Simulation summary

Crystal & Symmetry & Theory & Conduction-band effective mass [mₑ] \\
\hline
triclinic K2SeSO8 & P1 & DFT-LDA & 2.38 \\
rhombohedral Sr2LiO2Br & R-3m & r2SCAN+D4 & 0.49 \\